Simulation summary

[PBEsol] Ti2NbVO8 [Imm2], (010) surface, 9.8 Å film: magnetic moment = 0.17 μB per atom
[MS0] CrRu5Si4 [P4/mmm, no. 123] (remark: not the ground state): magnetic moment = 0.25 μB per atom
[HSE06] OsInO4 [P21/c]: magnetic moment = 0.50 μB per atom
[HSE06] RbFeMo2O8 [P-3], (10-10) surface, 4.9 Å film (remark: not the ground state): magnetic moment = 0.25 μB per atom
[r2SCAN] BaCo2Si2, (101) film, about 11 Å thick (on the ordered crystal's own axes), with As for the outermost Si: magnetic moment = 0.13 μB per atom
[r2SCAN] Ni5Ge, (100) surface slab, ~11 Å thick, outermost Ni replaced by Pd: magnetic moment = 0.27 μB per atom
[WC] Ti2NiAl3, (10-10) surface slab, thickness ≈ 9 Å, indices referred to the ordered cell, Si substituted for the outermost Al: magnetic moment = 0.20 μB per atom
[GAM] VSnO4 [I41md, no. 109], (110) surface, 9.2 Å thick: magnetic moment = 0.17 μB per atom
[PBEsol] Ba2SrFeSn2O9 [P3m1]: magnetic moment = 0.27 μB per atom
[PBEsol] ScCoPdAl [F-43m], (110) surface, 4.3 Å film: magnetic moment = 0.00 μB per atom
[rVV10] GdTe3 (gadolinium tritelluride) [Cmcm, no. 63]: magnetic moment = 1.74 μB per atom
[LDA] HfTi2Al2, (100) surface slab, thickness ≈ 7 Å, indices referred to the ordered cell, Mg substituted for the outermost Al (remark: doubtful): magnetic moment = 0.00 μB per atom
[r2SCAN+rVV10] Co4Cu [I4/m], (101) surface, 8.9 Å film: magnetic moment = 1.52 μB per atom
[GAM] Ni5In [Cmmm, no. 65], (100) surface, 7.3 Å thick: magnetic moment = 0.36 μB per atom
[HSE06] EuIn2Ir4Ge4 [I-42m, no. 121], (001) surface, 8.7 Å thick: magnetic moment = 0.66 μB per atom
[PBEsol+SOC] Hf4MnFe3 [P4/mmm], (110) surface, 4.4 Å film: magnetic moment = 0.51 μB per atom